First-principles data

compound	space group	functional	net magnetization [μB/atom]
CaIrB	P-6m2	r2SCAN	0.00
ZrP2O6	R-3, #148	r2SCAN	0.00
Mg2NiH4 (magnesium nickel hydride)	I-42m, #121	r2SCAN	0.00
double perovskite LuBa2SbO6	-	HSE06	0.00
NbK3S4	I-43m, #217	r2SCAN	0.00
Rh6ThLu	Fm-3m, #225	PBEsol	0.00
Cu2Rb2SiSe4	C222, #21	r2SCAN+rVV10	0.00
Ca3Au3BiAs2	P-62m	r2SCAN	0.00